Calculated properties

rev-vdW-DF2 run on Mo(NH2)I4* on the Mo/N-terminated β-Mo2N(001) surface (remark: some starts fell apart, so it may be short-lived) finished: d(Mo_ads–N_surf), shortest = 2.15 Å, shortest Mo_ads–Mo_surf distance = 2.48 Å, d(I_ads–Mo_surf), shortest = 2.82 Å, d(N_ads–Mo_surf), shortest = 2.15 Å, longest molybdenum-iodine bond length in the adsorbate = 3.07 Å, Mo–N bond length in the adsorbate = 2.12 Å